Computed values

HSE06 predicts that MgZnTe2 (P-4m2) (-4.5% biaxial strain in the (001) plane, other dimensions held) has a computed energy band gap of 2.82 eV.
LDA gives ordered Sc0.5Ga0.5N (#166) (under an applied pressure of 8 GPa) a computed energy band gap of 1.31 eV.